compound & space group & case & method & net magnetization [μ_B/atom] \\
\hline
VSe2 & R3m, #160 & at 2 GPa & r²SCAN+D3(BJ) & 0.3 \\
Co4Cu5 & I4/mmm, #139 & - & PBEsol & 0.7 \\
CaFe2Si2N & I4/mmm, #139 & - & LDA & 0.4 \\
K3EuBi2S6 & C2/m, #12 & - & HSE06 & 0.5 \\